Computed values

Cd5SSe4 (I-4), (100) surface, 19.1 Å film by r2SCAN+D3(BJ)-ATM (remark: doubtful: it includes the strain energy of another functional's geometry) → surface energy 0.76 J m-2